Computed values

| Crystal | Symmetry | System | Method | Remark | Result |
|---|---|---|---|---|---|
| N on O's site near the interface of SiO2 on Si3N4 | - | 1.4 Å into the amorphous SiO2 from interface 2, at a site bonded to 2 Si | HSE | one site in one model; this method missed its lab check | transition level above valence band of amorphous Si3N4 (+1/0) 0.21 eV; transition level below conduction band of amorphous Si3N4 (+1/0) 4.23 eV; transition level above valence band of amorphous SiO2 (+1/0) 2.55 eV; transition level below conduction band of amorphous SiO2 (+1/0) 4.92 eV; transition level above valence band of amorphous Si3N4 (0/-1) 1.23 eV; transition level below conduction band of amorphous Si3N4 (0/-1) 3.21 eV |
| beta-gallium sesquioxide | - | zirconium-calcium pair (Zr_Ga–Ca_Ga), q = 0, 6-fold coordinated Ga site, host Ga–O bond lengths 1.94–2.07 Å | r²SCAN | such values missed their lab check | initial-state O 1s binding-energy shift from the perfect crystal (one atom 3.4 Å from the defect's centre) 0.29 eV; initial-state O 1s binding-energy shift from the perfect crystal (one atom 3.5 Å from the defect's centre) 0.06 eV; initial-state O 1s binding-energy shift from the perfect crystal (one atom 3.6 Å from the defect's centre, the 3rd highest in value of 3 sorts there) -0.81 eV; initial-state O 1s binding-energy shift from the perfect crystal (one atom 3.6 Å from the defect's centre, the 2nd highest in value of 3 sorts there) -0.53 eV; initial-state O 1s binding-energy shift from the perfect crystal (one atom 3.6 Å from the defect's centre, the highest in value of 3 sorts there) 0.26 eV |
| aqueous cleavage of the Si-O bond of Si-OH at a corner of the cube Si8O12, whose other corners bear H (a cluster model of SiO2) by water | - | extra explicit H2O: 3, medium: pure water, mechanism: associative | PBE0-D3(BJ)/SMD//B3LYP-D4 | this method missed its lab check | Gibbs energy of the product complex relative to the separated reactants (25 °C) 13.4 kJ/mol |
| zinc-blende InP | F-43m | P on In's site, charge +1, spin 1/2, about C3v symmetry, nucleus: In with 4 P at 2.54 to 2.61 Å, 6.44 Å from the atom with the most spin, mean of 3 alike | DD-PBE0 on HSE06 geometries | its structure isn't quite that of the measured centre | net spin on the atom (in its Voronoi cell) 0.015 electrons |
| clean Cu(100) | - | O atom (bonded to 2 H, and to Cu of the surface) of intact adsorbed H2O, surface coverage 0.99 nm⁻² | r²SCAN+rVV10 | - | bond length O-H 0.97 Å; bond length O-Cu (to the surface) 2.18 Å; height above the adsorbate-free surface's top heavy atom 2.3 Å |
| reaction Co(acac)2* → Co(CH3C(O)CHC(CH2)O)(acac)* + H* on Co/Si-terminated CoSi(100) precovered with 14.1 Si per nm² | - | 1.56 nm² cell, acac: acetylacetonate | harmonic transition-state theory on rev-vdW-DF2 | this method missed its lab check on clean surfaces' barriers; the surface itself rearranges; an adsorbed state may be short-lived; may be too fast, as any rise to the separated fragments isn't counted | log10 of the forward rate constant in s⁻¹ (200 °C) 0.4; log10 of the forward rate constant in s⁻¹ (300 °C) 2.4; log10 of the forward rate constant in s⁻¹ (400 °C) 3.9 |
| magnesium monoxide (MgO) | Fm-3m, No. 225 | titanium-lithium pair (Ti_Mg–Li_Mg), charge-state-specific ground-state geometry | DD-r²SCAN | not checked against measurements | transition level above valence band (0/-1) 6.43 eV; pressure coefficient of the transition level's height above the valence band (0/-1) 21 meV/GPa; pressure coefficient of the transition level's depth below the conduction band (0/-1) 44 meV/GPa |
| amorphous In-Ga-Zn oxide (In:Ga:Zn = 1:4:1) | - | O atom (bonded to 2 Ga and 2 Zn; 2.68 Å from the defect) at an O vacancy holding two H (charge +2; as one H on metal and a hydroxyl; the missing O was bonded to 1 In, 1 Ga and 2 Zn; nearest metals Zn at 1.9 Å, Zn at 2.0 Å, Ga at 2.2 Å, In at 2.4 Å and Ga at 3.5 Å) | LAK on r²SCAN geometries | such values missed their lab check; a learned potential made the glass; the structure isn't a minimum in HSE06 | quadrupole coupling C_Q of ¹⁷O -2.69 MHz |
| Fe_5 on clean β-Si3N4(0001) | - | lowest-lying isomer found, unreacted with the support | rev-vdW-DF2 | the same calculation in r2SCAN+rVV10 missed its lab check; an atom lies within the surface; the surface is metastable, as it has a lower form | energy to detach one atom as an isolated adatom -0.94 eV |
| O-site Cl dopant in amorphous InGaZnO (In/Ga/Zn = 4/2/3) | - | O site, original bond lengths 2.08 Å (Zn) and 2.11, 2.18, 2.21 Å (In) | r²SCAN | a learned potential made the glass; not checked against measurements; one site in one model | Fermi level, counted upwards from the conduction band minimum, at which the ion takes two electrons and parts into a neutral O vacancy and a distant ion (charge +1) 0.71 eV |
| mixed-dimer GaP(001)-(2×4) surface, otherwise clean | - | reaction PH3(g) + Cl* → PH2* + HCl(g) (exchange with a surface group; the molecule's H atom bonds to the surface group's Cl atom, and the rest of the molecule stays on the surface) at a surface Ga atom, one P neighbour carrying H, 2.36 nm² slab cell | transition-state theory on rev-vdW-DF2//r²SCAN+rVV10 | not checked against measurements; a lower path may exist; the barrier may be largely the molecule's release from another site; the products lie above the transition state | log10 of the rate of crossing the barrier in s⁻¹ (from the gas at 1 Torr, per free site, 400 °C) -1.8; log10 of the rate of crossing the barrier in s⁻¹ (from the gas at 1 Torr, per free site, 550 °C) -0.9; log10 of the rate of crossing the barrier in s⁻¹ (from the gas at 1 Torr, per free site, 700 °C) -0.3; log10 of the rate constant of crossing the barrier in s⁻¹ (from the adsorbed state, 400 °C) 4.0; log10 of the rate constant of crossing the barrier in s⁻¹ (from the adsorbed state, 550 °C) 5.5; log10 of the rate constant of crossing the barrier in s⁻¹ (from the adsorbed state, 700 °C) 6.5 |
| reaction 2 Mo(N(CH3)2)4(g) + (CH3)2NNH2(g) → Mo2N(s) + 11/2 HN(CH3)2(g) + 7/2 CH3NCH2(g) | - | - | r²SCAN+rVV10//rev-vdW-DF2 | this method missed its lab check, putting depositions too far uphill | electronic reaction energy -0.51 eV; reaction free energy with each gas at 1 bar (200 °C) -5.34 eV; reaction free energy with each gas at 1 bar (300 °C) -6.27 eV; reaction free energy with each gas at 1 bar (400 °C) -7.20 eV |
| α-cristobalite SiO2(101) with OSiMe3 and OH coverages of 2.4 and 2.4 nm⁻² | - | N atom (in a molecule with no bond to the surface; bonded to 2 C and Hf; one of 4 alike) of intact adsorbed Hf(NEtMe)4, surface coverage 0.61 nm⁻² | HSE06 ΔSCF on r²SCAN+rVV10 geometries | not checked against measurements; one of several forms of this termination | core-level N 1s binding-energy shift (relative to N bonded to 2 C and Hf in gaseous Hf(NEtMe)4) -0.67 eV |
| H/Si(110) at a coverage of one H on every top-layer Si atom | - | etch step (*Si)(*SiH)2Si• + CF3I(g) → (*Si)(*SiH)2SiI + CF3(g) (the dangling bond taking I from CF3I), periodic slab with a lateral area of 1.25 nm² | r²SCAN+rVV10 | - | length of the new Si-I bond in the product 2.49 Å |
| AlTiN2 | I41/amd, No. 141 | iodine hopping between interstitial positions, at the highest saddle of 3D diffusion from the kick-out minimum (I in the N site), I with 4 N, 2 Al and 2 Ti nearest neighbours, displaced Al host atoms | r²SCAN | - | Bader charge of I 0.08 e; Bader volume of I 17.3 Å³ |
| α-Al2O3 | R-3c | La on Al's site next to La on Al's site, charge -1, spin 1/2, about C1 symmetry, nucleus: La with 10 O at 2.18 to 3.04 Å, part of the defect and with the most spin | HSE | - | net spin on the atom (in its Voronoi cell) 0.299 electrons; net s spin on the atom (in its PAW sphere) 0.004 electrons; net p spin on the atom (in its PAW sphere) 0.009 electrons; net d spin on the atom (in its PAW sphere) 0.194 electrons; net f spin on the atom (in its PAW sphere) 0.053 electrons |
| reaction Ta((CH3)3CN)(N(CH3)2)3* → Ta(N(CH3)2)3* + (CH3)3CN* on N-terminated ε-TaN(10-11) | - | - | RPBE//rev-vdW-DF2 | a much lower path may exist | activation barrier from the adsorbed reactant 1.41 eV; energy of the transition state relative to the gas-phase reactant 0.37 eV |
| m-zirconium(IV) oxide | - | zinc incorporated on the zirconium sublattice (Zn_Zr), total magnetization (μB): 1 for q = -1, 0 for q = -2 | DD-r²SCAN | one charge is never the lowest (negative U) | mass-weighted displacement ΔQ between the charge states (-1/-2) 3.07 amu^½ Å; largest displacement of an atom between the charge states (-1/-2) 0.24 Å |
| one helium atom introduced into the amorphous Ta4N5 structure | - | averaged over the simulated samples | r²SCAN | not checked against measurements; a cell of the glass isn't fully settled; the settled glass's own saddles weren't calculated, which makes the barrier unsure; a learned potential made the glass | zero-point correction to the activation energy of permeation (from He gas) 0.11 eV; zero-point correction to the activation energy of diffusion 0.03 eV |
| P_Cl in free-standing monolayer BiOCl | - | - | dielectric-dependent range-separated hybrid r²SCAN | a shallow level, mostly set by the cell's size; depends on the cell's size; one charge is never the lowest in HSE06 (negative U); such values missed their lab check | transition level above valence band (+2/+1) 4.10 eV; transition level below conduction band (+2/+1) 0.84 eV; transition level relative to the vacuum level (+2/+1) -4.71 eV |
| otherwise H-terminated Ge(110) | - | reaction SnH3* + H* → SnH2* + H2(g) (elimination from an adsorbed fragment; the group's H leaves with the other site's H) at two bonded surface atoms (Ge-SnH3 and Ge-H), 1.36 nm² slab cell | rev-vdW-DF2//r²SCAN+rVV10 | not checked against measurements | reaction energy (to the separated products) 0.80 eV; reaction energy (to the adsorbed products, before desorption) 0.74 eV; desorption energy of the gaseous product 0.07 eV |
| the reaction Mo((CH3)3CN)2Cl2* → Mo((CH3)3CN)2Cl* + Cl* on Mo(110) precovered with 3.4 C2H5 per nm² | - | 1.75 nm² cell | rev-vdW-DF2 | this method missed its lab check on clean surfaces' barriers; the saddle has no imaginary mode on a rigid slab | energy of the transition state relative to the gas-phase reactant -3.90 eV |
| SiO2 on the polar planes of Al0.25Ga0.75N | - | added Si atom (bonded to 3 N at 1.78 to 1.80 Å; 0.8 Å into the Al0.25Ga0.75N from the interface at the metal face (0001) of Al0.25Ga0.75N) at a Ga dangling bond (backed by three N) with Si in place of the Ga (charge +1; spin moment 1 μB; 0.8 Å into the Al0.25Ga0.75N from the interface at the metal face (0001) of Al0.25Ga0.75N) in a stack | HSE06 ΔSCF | atoms' shifts narrowly missed their lab check; one small model of the interface; the mean of any spin-split line; the frozen core made Si's shifts 12% too large in test molecules; includes this model's interface dipole | core-level Si 2p binding-energy shift (relative to the mean line inside the amorphous SiO2 without the defect) -0.58 eV |
| rutile germanium(IV) oxide | - | chromium incorporated on the germanium sublattice (Cr_Ge), charge-state-specific ground-state geometry | HSE | the supercell may bias an open shell's anisotropy; not checked against measurements | change in formation energy at a hydrostatic volume change of -1.5% (charge -1, Fermi level at the valence band top) 76 meV; change in formation energy at a hydrostatic volume change of +1.5% (charge -1, Fermi level at the valence band top) -72 meV; change in formation energy at -2% biaxial strain in the (001) plane (charge -1, Fermi level at the valence band top) 120 meV; change in formation energy at +2% biaxial strain in the (001) plane (charge -1, Fermi level at the valence band top) -63 meV; change in formation energy at -1% strain under uniaxial stress along [100] (charge -1, Fermi level at the valence band top) 19 meV; change in formation energy at +1% strain under uniaxial stress along [100] (charge -1, Fermi level at the valence band top) -7 meV |